Simulation summary

We ran r2SCAN+rVV10 on Pbca HfO₂ doped with 6.25% La on the cation sublattice, with 1.56% charge-compensating plus 3.12% uncompensated vacancies on the O sublattice (stress-free, one quasi-random Hf30La2O61 cell) and found that its cell volume divided by the number of cation sites is 33.32 Å^3. When the reaction SiH2(NEt2)2 → SiH2(NEt2)* + NEt2* (dissociative adsorption) on SiO₂(0001) (α-quartz, bare, siloxane termination) (1.44 nm² cell) is calculated with r2SCAN+rVV10 (remark: one edge is a state of the slab's back), the vacuum-referenced highest occupied level of the unreacted slab is -8.78 eV and the vacuum-aligned lowest empty level of the slab before the surface reaction is -2.26 eV. When a kink in the step along [1-10] on the (110) surface of Rh (Fm-3m) (unreconstructed, from the vicinal (15 17 -3) surface with kinks 8.0 Å apart and terraces 10.1 Å wide, mean over the Rh atoms with 9 neighbours within 3.20 Å) is calculated with PBEsol, the outward displacement from the bulk position normal to the vicinal surface is -0.06 Å, the average bond length change relative to bulk is -1.2 % and the occupied d-band center relative to the Fermi level is -2.67 eV. We ran PBEsol ΔSCF on r2SCAN+rVV10 geometries on a surface Hf atom (bonded to 6 O, and to F of the adsorbate; 1.9 Å below the adsorbate-free surface's top heavy atom; one of 2 alike) beside reacted NF3 (split into FNO (with O from the slab, with no bond to the surface) and 2 × F (on Hf)) on HfO₂(1̄11) (monoclinic, hydroxylated, 2.3 terminal OH + 2.3 bridging OH + 2.3 H₂O per nm²) (coverage 0.76 per nm²) (remark: its lab check passed, but had no case like this; its calibration, in a metal, may not carry over; other products may be lower; less sure for a transition metal in a compound) and found that its Hf 4f7/2 BE (vs. E_vac of the adsorbate-free surface, one-point calibration to experiment) is 20.63 eV. When SiH2(NHtBu)2 adsorbed on chlorinated rutile TiO2(110), with 2.6 terminal Cl and 2.6 bridging Cl per nm² (coverage 0.44 per nm², reacted: its Si on 1 O, rearranged, and in the adsorbate 1 Si-H bond opened and 1 N-H bond formed) is calculated with rev-vdW-DF2//r2SCAN+rVV10 (remark: not checked against measurements; depends on the slab's thickness; other products may be lower), the ΔE_ads, reactive, from the gas phase (exothermic < 0) is -3.02 eV. We ran DD-PBE0 on HSE06 geometries on the (Bi_Si + Au_Si) complex in Si (charge -1, spin 1/2, about C1 symmetry, nucleus: Si with 4 Si at 2.36 to 2.37 Å, 5.93 Å from the atom with the most spin) and found that its spin-up minus spin-down electron count in the atom's Voronoi cell is 0.038 electrons. When one additional F atom incorporated in an amorphous Ti₄₂C₁₇N₄₁ matrix (in one cell, at the most stable site, with nearby atoms Ti 2.06, Ti 2.10, Ti 2.20 Å away, without zero-point energy) is calculated with r2SCAN (remark: not checked against measurements; a site's energy may be too low, if the glass itself settled; a cell of the glass isn't fully settled; a most stable site has a host atom moved to another place, and a lower one may have been missed; a learned potential made the glass), the energy change per atom on dissolving from F₂ gas into the most stable site is -4.63 eV. When WOF4 adsorbed on Si-terminated tetragonal WSi2(112) precovered with 18.5 W per nm² (1.24 nm² cell) is calculated with RPBE//rev-vdW-DF2 (remark: the same calculation in rev-vdW-DF2 missed its lab check on clean surfaces; an adsorbed state may be short-lived; it may split as it lands; the layer is metastable; it binds differently on the clean surface), the weakening of adsorption relative to the clean surface (positive if weaker) is -4.13 eV. When the Al-C pair (Al on Si's site and C off-centre on a vacant Ni site) in NiSi (Pnma) (MnP type structure, 96-site supercell) is calculated with r2SCAN (remark: not checked against measurements; may include binding to the vacancy beside C; the interaction reaches far, so further shells and periodic images may matter; only an order of magnitude, with no vibrational entropy), the common logarithm of the equilibrium pair formation constant at 100 °C (pairs over the product of unbound solutes, each normalised per host atom, at infinite dilution) is 4.3 and the common logarithm of the equilibrium pair formation constant at 400 °C (pairs over the product of unbound solutes, each normalised per host atom, at infinite dilution) is 2.7. When the reaction MoO2(CH3)I* → MoO2I* + CH3* on Mo(111) is calculated with optB88-vdW//rev-vdW-DF2 (remark: the same calculation in rev-vdW-DF2 missed its lab check; the top lies below the separated reactants or products), the ETS − EIS, with the adsorbed reactant as initial state is -0.04 eV. When the reaction Ir(hfac)(CO)2* → Ir(CO)2* + hfac* on Ir(211) precovered with 7.7 NH per nm² (1.82 nm² cell, hfac: hexafluoroacetylacetonate) is calculated with RPBE//rev-vdW-DF2 (remark: the barrier may be far too high, as the path may not begin at the reactant's lowest pose; DFT didn't follow the whole path), the TS energy vs. gas-phase reactant is 0.90 eV. When Pd on Zn's site in zinc-blende ZnS (F-43m) (with the pure elements as reservoirs) is calculated with HSE06 (remark: a hybrid suits this metal reservoir poorly; not checked against measurements), the ΔHf (EF = E_VBM + Eg/2) is 2.58 eV, the equilibrium charge state for a mid-gap Fermi level is -1 e, the defect formation energy at the valence band maximum (q = +1) is 2.13 eV, the defect formation energy at the valence band maximum (q = 0) is 2.61 eV, the defect formation energy at the valence band maximum (q = -1) is 4.27 eV and the defect formation energy at the valence band maximum (q = -2) is 7.37 eV. We ran RPBE//rev-vdW-DF2 on the reaction Ru(chd)(CO)₃* → Ru(cyclo[CH₂CHCHCHCHCH])(CO)₃* + H* on Ru(101̄5) precovered with 5.9 CO per nm² (1.69 nm² cell, chd: 1,3-cyclohexadiene) (remark: this method puts whole depositions too far uphill; an adsorbate's ring lies on the surface, and has nearly left its metal; an adsorbed state may be short-lived) and found that its reaction energy for separately adsorbed reactants and products is -0.31 eV. When randomly placed S atoms on N sites in ZrN (Fm3̄m) (12.0 per 100 lattice sites, or 24% of the N sites) is calculated with PBEsol, the d_min(S–S) is 3.01 Å, the smallest separation between any sulfur atom and its nearest nitrogen neighbour is 3.14 Å, the smallest separation between any sulfur atom and its nearest zirconium neighbour is 2.37 Å, the d_min(N–N) is 3.12 Å, the smallest separation between any nitrogen atom and its nearest zirconium neighbour is 2.12 Å and the d_min(Zr–Zr) is 2.85 Å. When an O atom (bonded to 2 In and 1 Ga; 3.99 Å from the defect) at interstitial H (charge +1; as a hydroxyl; nearest metals Ga at 2.4 Å, In at 2.6 Å, Ga at 2.7 Å, Ga at 2.7 Å and In at 3.2 Å) in amorphous In-Ga-Zn-O (In:Ga:Zn = 3:2:1) is calculated with r2SCAN (remark: such values missed their lab check; a learned potential made the glass; the sign means little, as η is near 1), the oxygen-17 quadrupolar coupling C_Q is 5.14 MHz and the EFG asymmetry parameter η is 0.94. We ran RPBE//rev-vdW-DF2 on the reaction Ni(CH2CHCH2)(Cp)* → Ni(CH2CHCH)(Cp)* + H* on Al-terminated Ni2Al3(10-11) (remark: this method puts whole depositions too far uphill) and found that its reaction energy for separately adsorbed reactants and products is -1.79 eV. When sulfur-doped GaAlAs₂ (P-4m2) containing 6.8×10²⁰ cm⁻³ of substitutional S_As (3.12% of that sublattice) (ordered alloy, periodic array of neutral dopants, at the undoped r2SCAN lattice, no spin-orbit coupling) is calculated with TASK on r2SCAN geometries (remark: the same calculation in HSE06 missed its lab check; the sampled k-points may miss some valleys), the optical effective mass of the undoped host with the same number of electrons added in a jellium background is 0.337 m_e and the unscreened plasma frequency of the undoped host with the same number of electrons in a jellium background is 1.67 eV. When CH₂CH(ads) → CH₂C(ads) + H(ads) on Al/Cu-terminated θ-CuAl₂(101) is calculated with harmonic transition-state theory on optB88-vdW//rev-vdW-DF2 (remark: the same calculation in rev-vdW-DF2 missed its lab check on barriers; the surface itself rearranges), the log10 of the rate constant of the forward reaction in s⁻¹ at 200 °C is -2.4, the log10 of the rate constant of the forward reaction in s⁻¹ at 300 °C is 0.3, the log10 of the rate constant of the forward reaction in s⁻¹ at 400 °C is 2.2 and the log10 of the backward rate constant in site⁻¹ s⁻¹ at 300 °C and unit coverages is 3.8. When an extra Ti atom in hydrogenated amorphous silicon carbonitride (SiCN:H) with 39% H (charge +3, Fermi level at mid-gap, mean over cells' lowest sites) is calculated with PBEsol on r2SCAN geometries (remark: not checked against measurements; the glass is a bond-switching model; the glass settled further in some cells), the solution energy relative to bulk Ti is 4.40 eV and the E_sol vs. isolated Ti atom is -1.42 eV. We ran PW6B95-D3(BJ)//ωB97X-D3(BJ) on the gas-phase reaction SiBr₄ + H₂O₂ → SiBr₃OOH + HBr (remark: the same calculation in ωB97M-V missed its lab check on activation energies) and found that its singlet TS enthalpy relative to isolated reactants (T = 298 K) is 88.3 kJ mol⁻¹. We ran DD-PBE0 on HSE06 geometries on La on Zr's site next to interstitial H in monoclinic ZrO2 (P21/c) (charge -1, spin 1/2, about C1 symmetry, nucleus: Zr with 7 O at 2.09 to 2.27 Å, 3.32 Å from the atom with the most spin) (remark: hardly checked against measurements for such a metal; this charge is never the stable one; the orbital term is left out, and may be large; the isotropic part lacks core polarization) and found that its ⁹¹Zr dipolar hyperfine term T (A∥ = a_iso + 2T) is -5.39 MHz. We ran transition-state theory on PBEsol with r2SCAN+rVV10's prefactor on a single Bi atom adsorbed at an A-type, square-microfaceted step of Al(111) (remark: the same calculation in r2SCAN+rVV10 missed its lab check on barriers; only a scale, as the barrier is under 3 kT) and found that its terrace diffusion hop rate per path at 400 °C is 9e+10 s⁻¹. When the aqueous cleavage of the Si-Si bond of SiH(OH)2-SiH3 (a cluster model of silicon) by OH⁻ with N(CH3)4⁺ (3 further explicit waters, etchant at 1 mol/L, its parts already together, associative path) is calculated with ωB97M-V/SMD//B3LYP-D4 (remark: this method missed its lab check; no saddle was found, so a constrained structure stands in for it), the first transition-state free energy referenced to the reactants at infinite separation (silicon–oxygen bond formation, 25 °C) is 24.8 kJ mol⁻¹. When Ta(CH3O)4(NH) adsorbed on N-terminated ε-TaN(10-11) is calculated with rev-vdW-DF2 (remark: this method missed its lab check), the formation energy relative to Ta(s), CH₄(g), H₂O(g), NH₃(g) and H₂(g) is -3.49 eV. When an In atom (neighbours O at 2.09, 2.17, 2.19, 2.21, 2.25 and 2.30 Å; nearest metal In at 3.12 Å; 2.39 Å from the defect) at interstitial H (charge +1; as a hydroxyl; nearest metals In at 2.4 Å, In at 2.6 Å, In at 2.7 Å, In at 2.8 Å and In at 3.1 Å) in amorphous In-Ga-Zn oxide (In:Ga:Zn = 10:1:1) is calculated with HSE06 ΔSCF on r2SCAN geometries (remark: not checked against measurements; a learned potential made the glass; without the cell's charged background, about 0.2 eV higher per unit of positive charge), the In 3d core-level binding energy shift relative to the In average in the defect-free film is 0.26 eV. We ran harmonic transition-state theory on r2SCAN+rVV10//rev-vdW-DF2 on the reaction Al(C2H5)2(EtCp)* → Al(C2H5)2* + (EtCp)* on Al/Ir-terminated IrAl(110) (remark: the same calculation in rev-vdW-DF2 missed its lab check on barriers; an adsorbate's ring lies on the surface, and has nearly left its metal) and found that its log10 of the rate constant of the forward reaction in s⁻¹ at 200 °C is 4.7, its log10 of the rate constant of the forward reaction in s⁻¹ at 300 °C is 6.2 and its log10 of the rate constant of the forward reaction in s⁻¹ at 400 °C is 7.3. We ran HSE06 on r2SCAN geometries on an O atom (bonded to 1 In, 2 Ga and 1 Zn at 1.88 to 2.34 Å) in amorphous In-Ga-Zn-O (In:Ga:Zn = 1:2:1) (defect-free, quenched sample 8) (remark: such values missed their lab check; a learned potential made the glass) and found that its oxygen-17 quadrupolar coupling C_Q is 3.52 MHz. When C on As's site next to a vacancy of As in zinc-blende GaAs (F-43m) (charge +1, spin 1/2, about Cs symmetry, nucleus: Ga with 4 As at 2.45 to 2.47 Å, 3.99 Å from the atom with the most spin) is calculated with PBEsol on HSE06 geometries (remark: this charge is never the stable one; the isotropic part lacks core polarization), the isotropic hf interaction constant a of ⁶⁹Ga is 33.6 MHz and the anisotropic part (A∥ − a_iso)/2 of the ⁶⁹Ga hyperfine interaction is 3.47 MHz. We ran r2SCAN+rVV10 on the band of the symmetric N-C stretch of CH3 bonded to N (3 modes per cell) at the reacting site after the step N-H* + Hf(NMe2)4 → N-Hf(NMe2)3* + HNMe2 on AlN(101̄0) surface with each top-layer Al capped by one NH₂ and each top-layer N by one H (0.9 nm² cell) (remark: noisy force constants; the product may have lower forms) and found that its ν̃_harm of the band's lowest-wavenumber component is 960 1/cm and its highest harmonic normal-mode frequency within the band is 990 1/cm. We ran r2SCAN+rVV10 on the ligand transfer F* + TiCl4 → Cl* + TiFCl3, which hands Cl to a top La atom (originally bonded to 9 F; already with 1 Cl in place of as many F) on LaF3(0001) (1.33 nm² cell) (remark: other bonds change too) and found that its d_Cl-La (new bond, product) is 3.10 Å. When a slab model of the tetragonal Hf₀.₅Zr₀.₅O₂ (110) surface (P42/nmc, free-standing, 7 cation layers) (indexed on a 3.6 × 3.6 × 5.2 Å cell, Hf and Zr in alternate planes, bare) is calculated with r2SCAN+rVV10 (remark: not checked against measurements; the film left that phase as it relaxed, and what it became depends on the search), the avg. O bond length (O CN = 4, higher-E_vac side) is 2.24 Å and the mean Bader charge on O atoms coordinated to 4 cations on the higher-vacuum-level face is -1.37 e. When the etch reaction MgO(s) + 2 HCl(g) + THF(g) → MgCl2(THF)(g) + H2O(g) of bulk MgO (Fm-3m) is calculated with RPBE//r2SCAN+rVV10 (remark: only r2SCAN+rVV10 has a lab check's verdict), the net reaction energy per atom removed is -0.37 eV.